Simulation summary

* Al(C2H5)(EtCp) adsorbed on Al-terminated RuAl(100): optB88-vdW//rev-vdW-DF2 (remark: the same calculation in rev-vdW-DF2 missed its lab check) E_f [reference phases: Al(s), CH4(g), H2(g)] 7.02 eV
* gas-phase reaction HfF4 → HfF3 + F: a collision-limit estimate on PBE0-D3(BJ) (remark: not checked against measurements) log10 of an upper bound on the high-pressure rate constant in s⁻¹ at 200 °C -53.9, log10 of an upper bound on the high-pressure rate constant in s⁻¹ at 300 °C -41.5, log10 of an upper bound on the high-pressure rate constant in s⁻¹ at 400 °C -32.8
* clean TiN(100), tricarbonyl(2,3-dimethylbutadiene)ruthenium adsorbed on a full inhibitor layer of butylphosphonic acid (bound by BuPO3H2 → PC4H10O3* + ½ H2; 5.6 per nm²), less one molecule per cell,, 1.78 nm² surface unit cell: rev-vdW-DF2//r2SCAN+rVV10 (remark: not checked against measurements; its electronic state is in doubt) molecular ΔE_ads (negative for binding) -0.47 eV
* a-InGaZnO (In:Ga:Zn = 3:2:1), Ga atom (bonded to 5 O; 3.98 Å from the defect) at interstitial H (charge +1; as a hydroxyl; nearest metals In at 2.4 Å, In at 2.6 Å, Ga at 2.6 Å, Ga at 2.6 Å and Zn at 2.7 Å): HSE06 on r2SCAN geometries (remark: such values missed their lab check; a learned potential made the glass) gallium-71 quadrupolar coupling C_Q 21.5 MHz
* SrRu2Ge2 (I4/mmm), r2SCAN structure: r2SCAN with spin–orbit coupling ρ₀λ product along a (constant mean free path approximation) 24.7 ×10⁻¹⁶ Ω m², ρ₀λ product along c (constant mean free path approximation) 29.6 ×10⁻¹⁶ Ω m², ρ×λ figure of merit (constant mean free path, from the isotropic average of the conductivity tensor) 26.2 ×10⁻¹⁶ Ω m²
* O2 adsorption complex on clean W(110), coverage 0.88 per nm², reacted: split into 2 × O (on W), 1 O-O bond opened: RPBE (remark: the same calculation in r2SCAN+rVV10 missed its lab check; other products may be lower) adsorption energy with surface reaction, referenced to the gas-phase molecule (exothermic negative) -7.68 eV
* gas-phase abstraction from TiF4 by CH3 to form TiF3 and CH3F: ωB97X-D3(BJ) length of the reacting Ti–F bond in the first reactant 1.74 angstrom, Ti-F Mayer BO (reacting bond, reactant 1) 0.98, Hirshfeld charge q_Ti in reactant 1 0.84 e
* Si_W in a-W2N, mean value over the sites sampled: RPBE on r2SCAN geometries (remark: not checked against measurements; a learned potential made the glass; some hops differ from the host atom's; sites were chosen for an easy hop of the host's atom) vacancy binding energy, Eb, with a neighbouring W vacancy (positive if attractive) 0.00 eV
* Sn_Ta in a-Ta4N5, mean value over the sites sampled: PBEsol on r2SCAN geometries (remark: not checked against measurements; a learned potential made the glass; sites were chosen for an easy hop of the host's atom) Em into a neighbouring V_Ta 0.85 eV
* Ruddlesden-Popper form of Sr2TiO4, (001) film clamped to the lattice of SrRuO3, space group I4/mmm, the ideal Ruddlesden-Popper cell's axes a ≤ b: r2SCAN+rVV10 (remark: not checked against measurements) lattice constant a 3.910 angstrom, cell parameter along the b axis 3.910 angstrom, length of lattice vector c 12.485 angstrom, V per formula unit 95.42 Å^3, ⟨B–X–B⟩ angle (B = octahedral cation, X = bridging anion) 180.0 degrees
* dried amorphous SiO2 with 1.4 × 10¹⁴ free OH/cm² and strained, exposed surface Si, reaction BCl3 → BCl2* + Cl* (opening one of the surface's Si-O bonds), 1.45 nm² surface unit cell: r2SCAN+rVV10 (remark: one patch of a glass that a learned potential made; the slab has a lower form) newly formed B-O bond length in the product 1.35 angstrom, newly formed Cl-Si bond length in the product 2.05 angstrom
* isolated Ni⁰–Cu⁰ atom pair, lowest electronic state found, positive when Cu carries the partial positive charge: scalar-relativistic r2SCAN dipole moment at R = 0.25 Å -0.14 D, dipole moment at R = 0.3 Å -0.29 D, dipole moment at R = 0.35 Å -0.58 D, dipole moment at R = 0.4 Å -0.25 D, dipole moment at R = 0.45 Å -0.32 D, dipole moment at R = 0.5 Å -0.34 D
* hydroxylated cubic bixbyite Y2O3(111) with 3.1 bridging OH groups per nm², reaction O-H* + HfCl4 → O-HfCl3* + HCl (first ligand exchange), surface cell area 1.94 nm²: transition-state theory on HSE06-D3(BJ)//r2SCAN+rVV10 (remark: r2SCAN+rVV10 missed its lab check on barriers; a barrierless path may exist; a lower path may exist; the products lie above the transition state; the saddle may be that of another motion) log10 of the surface reaction rate constant in s⁻¹, starting from the adsorbed state, at 100 °C -7.9, log10 of the surface reaction rate constant in s⁻¹, starting from the adsorbed state, at 200 °C -3.3, log10 of the surface reaction rate constant in s⁻¹, starting from the adsorbed state, at 300 °C -0.3, log10 of the surface reaction rate constant in s⁻¹, starting from the adsorbed state, at 400 °C 1.8
* free-standing (101) slab of polar orthorhombic (Pca21) HfO2 with 16 cation layers, bulk P ∥ c, clean slab, +/− faces set by P as cut: r2SCAN+rVV10 (remark: not checked against measurements; the film left that phase as it relaxed, and what it became depends on the search; the phase may yet survive in DFT; a lower form may have been missed) excess stress per surface in the direction of the 5.01 Å cell edge (positive values tensile) -3.56 N/m, excess stress per surface transverse to the 5.01 Å cell edge (positive values tensile) 3.10 N/m, absolute excess shear stress per surface along the 5.01 Å lattice vector 0.15 N/m
* clean copper (111) surface, reaction Mo(cht)(CO)3 → Mo(cht)(CO)2* + CO* (Mo(cht)(CO)3 = tricarbonyl(cycloheptatriene)molybdenum), 0.88 nm² surface unit cell: r2SCAN+rVV10 (remark: this method missed its lab check on barriers; a higher saddle may lie on the way) TS energy relative to separated reactants -1.12 eV
* Ca-doped polar orthorhombic HfO2 (Pca2₁) with Ca on 3.12% of cation sites and charge-compensating vacancies on 1.56% of O sites, -1% biaxially strained (001) film, disorder represented by a single Hf31CaO63 SQS, concerted polarization flip along the tetragonal pathway: r2SCAN+rVV10 (remark: not checked against measurements) barrier height for polarization switching 68.7 meV per formula unit, energy difference between the reversed and initial states at fixed dopant positions 19.5 meV per formula unit, spontaneous polarisation along c, taken as half the switched charge 52.4 μC/cm2